Task: estimate the PBEsol on rescaled r2SCAN geometries result for the Al-B pair (Al on Mo's site and interstitial B) in molybdenum (Mo) in Im-3m (cell with 108 lattice sites, defect–defect distance 2.21 Å, 4 bridging host atoms, B 5-fold coordinated to Mo) (remark: not checked against measurements; too high if a lone guest has a lower form; the interaction reaches far, so further shells and periodic images may matter).
Answer: pair binding energy (positive when binding is favorable) -0.325 eV

Q: What does HSE06+rVV10 on r2SCAN+rVV10 geometries give for lone cesium atom on a free-standing one-layer 1T-HfS₂ membrane with one missing S atom in the top face (remark: the same calculation in r2SCAN+rVV10 missed its lab check)?
A: The adsorption energy at the most stable site, relative to the isolated atom (positive = bound) is 2.83 eV and the energy relative to an adatom on the pristine sheet at its deepest site is 0.06 eV.

Q: What does PBEsol on rescaled r2SCAN geometries give for the Co-C pair (Co on Cu's site and interstitial C) in copper (Cu) in Fm-3m (cell with 108 lattice sites, defect–defect distance 3.11 Å, 3 bridging host atoms, C 6-fold coordinated to Cu) (remark: not checked against measurements)?
A: The pair binding energy (positive when binding is favorable) is -0.010 eV.

Q: What does r2SCAN+rVV10 give for one Br atom on free-standing graphene with a Stone-Wales defect (remark: barely checked against measurements)?
A: The adsorption energy at the most favorable site (isolated-atom reference, positive if exothermic) is 0.92 eV, the deepest-site energy with respect to half a Br₂ molecule is 0.24 eV and the deepest-site energy referenced to an adatom on the defect-free sheet is -0.18 eV.

Task: estimate the RPBE on r2SCAN+rVV10 geometries result for Pb single atom + 2 V_Se (adjacent, both top layer) in free-standing 1H-WSe₂ monolayer (remark: the same calculation in r2SCAN+rVV10 missed its lab check).
Answer: adsorption energy at the most stable site, relative to the isolated atom (positive = bound) 2.14 eV, ETS (through-sheet penetration, free atom = 0) 3.58 eV, energy relative to an adatom on the pristine sheet at its deepest site -1.71 eV and energy relative to an adatom on the pristine sheet at the transition state for passing through 4.00 eV

Q: What does RPBE on rescaled r2SCAN geometries give for the Cl-Cl pair (Cl off-centre on a vacant Ru site) in elemental ruthenium (Ru) in P6₃/mmc (96 atoms in the defect-free supercell) (remark: the same calculation in r2SCAN missed its lab check on indium's pairs in Cu and Ag; may include binding to the vacancy beside Cl; the two sharing one site, which wasn't tried, may be lower)?
A: The maximum binding energy among the configurations examined (attraction positive) is 1.067 eV.

Task: estimate the RPBE on rescaled r2SCAN geometries result for the Ti-N pair (Ti on Co's site and interstitial N) in Co in Fm-3m (108-site supercell) (remark: not checked against measurements).
Answer: maximum binding energy among the configurations examined (attraction positive) 0.372 eV

Task: estimate the RPBE on rescaled r2SCAN geometries result for the Cl-O pair (Cl off-centre on a vacant Ir site and O off-centre on a vacant Ir site) in iridium (Ir) in Fm-3m (108-site cell, pair separation 2.48 Å (lattice sites 2.72 Å apart), no host neighbours in common, CN(Cl–Ir) = 3, CN(O–Ir) = 3) (remark: the same calculation in r2SCAN missed its lab check on indium's pairs in Cu and Ag; may include binding to the vacancies beside the guests; the interaction reaches far, so further shells and periodic images may matter).
Answer: pair binding energy (positive when binding is favorable) 1.356 eV

Q: What does PBEsol on rescaled r2SCAN geometries give for the Ti-O pair (Ti on Nb's site and interstitial O) in columbium (Nb) in Im-3m (cell with 108 lattice sites, defect–defect distance 2.15 Å, 4 bridging host atoms, O 5-fold coordinated to Nb) (remark: not checked against measurements)?
A: The pair binding energy (positive when binding is favorable) is 0.221 eV.

Q: What does HSE06-D3(BJ) on r2SCAN+rVV10 geometries give for Cl/1H-MoS₂ (one Cl atom, pristine free-standing monolayer) (remark: barely checked against measurements)?
A: The adsorption energy at the most favorable site (isolated-atom reference, positive if exothermic) is 0.80 eV and the deepest-site energy with respect to half a Cl₂ molecule is 0.52 eV.

Task: estimate the rev-vdW-DF2 on r2SCAN+rVV10 geometries result for one Ca atom on free-standing monolayer 1H-WSe2 with a vacancy of one W and three of its Se neighbours (cut from the upper face) (remark: the same calculation in r2SCAN+rVV10 missed its lab check).
Answer: adsorption energy at the most stable site, relative to the isolated atom (positive = bound) 3.91 eV, ETS (through-sheet penetration, free atom = 0) -2.93 eV, energy relative to an adatom on the pristine sheet at its deepest site -3.27 eV and energy relative to an adatom on the pristine sheet at the transition state for passing through -2.28 eV

Q: What does DFT-r2SCAN give for the Ru-C pair (Ru on Cu's site and interstitial C) in copper dialuminide (CuAl₂) in I4/mcm (θ phase, supercell of 96 sites, pair separation 2.39 Å, 2 common host neighbours, C coordinated by 4 Al) (remark: not checked against measurements)?
A: The pair binding energy (positive when binding is favorable) is 0.210 eV.

Task: estimate the r2SCAN+rVV10 result for one F atom on free-standing graphene with a trivacancy (remark: barely checked against measurements).
Answer: adsorption energy at the most favorable site (isolated-atom reference, positive if exothermic) 4.97 eV, deepest-site energy with respect to half a F₂ molecule -4.13 eV and deepest-site energy referenced to an adatom on the defect-free sheet -3.46 eV

Task: estimate the r2SCAN+rVV10 result for one Ca atom on free-standing single-layer 1H-MoS₂ with 3 vacant S columns around one ring (remark: this method missed its lab check; a lower state that displaces an atom of the sheet isn't counted).
Answer: adsorption energy at the most stable site, relative to the isolated atom (positive = bound) 4.84 eV, most favourable site energy per Ca atom relative to bulk Ca -2.60 eV and energy relative to an adatom on the pristine sheet at its deepest site -3.07 eV